Computed values

compound & symmetry & theory & result \\
\hline
C8H20ClLiO8 & C2/c & r2SCAN+rVV10 & number of 3p electrons per chlorine atom in filled states 1.4; barycentre of the filled part of the Cl 3p band referenced to the valence band edge E$_v$ -7.58 eV \\
CuVP$_2$S$_6$ & P1 & r2SCAN+rVV10 & net magnetization 0.20 μB/atom \\
NaCe2TaO6 & P21/c & HSE06 hybrid DFT & theoretical direct band gap 3.53 eV \\
LaPd$_6$Te$_2$ & I4mm & r2SCAN meta-GGA & CIE 1976 lightness 74; a* coordinate in CIELAB color space 5; CIE 1976 b* coordinate 1; C* 5 \\
Mn$_3$PaSe$_6$ & R3 & HSE06 hybrid DFT & theoretical bandgap 0.00 eV \\
Zn2OSe & I-42d & r2SCAN meta-GGA & average Bader volume of Zn 12.3 Å3; average Bader volume of O 13.6 Å3; average Bader volume of Se 27.5 Å3 \\
YVPd6 & P4/mmm & r2SCAN meta-GGA & volume scaling exponent of the magnetic moment 1.89; B 155 GPa \\
CuZn$_2$SbSe$_4$ & I$\bar{4}$2m & r2SCAN+rVV10 & theoretical smallest same-k valence-to-conduction gap with SOC 1.14 eV \\
Ba$_2$LaMoO$_6$ & C2/m & HSE06 hybrid DFT & theoretical direct band gap 1.45 eV \\
BaAuInGe$_2$ & I4mm & r2SCAN meta-GGA & free-carrier plasma frequency 5.39 eV; square root of the mean-square Fermi velocity 9.49 ×10⁵ m/s; bulk resistivity × electron mean free path 16.7 ×10⁻¹⁶ Ω m²; lowest Drude plasma frequency 4.02 eV; ω$_p$,max 5.96 eV; resistivity scaling figure of merit ρλ for the best axis 14.2 ×10⁻¹⁶ Ω m² \\
MgV5O12 & P1 & r2SCAN+U & E$_f$ -2.45 eV atom⁻¹ \\
CuAsO$_4$ & C2/m & r2SCAN+rVV10 & B/G 1.78; P-wave velocity V$_P$ 5.21 km s⁻¹; shear-wave speed c$_s$ 2.95 km s⁻¹; average sound velocity 3.28 km s⁻¹; θ$_{Debye}$ 447 K; κ$_{ph}$,min 1.3 W/(m·K) \\